First-principles data

Crystal; Symmetry; Case; Method; Result
Sm5ZrN6(11-20) surface; P63/mmc; -; DFT (r2SCAN); E_surf 1.84 J/m^2
Ba3Pd2; P63/mmc; (0001) surface; DFT-PBEsol; work function Φ 2.00 eV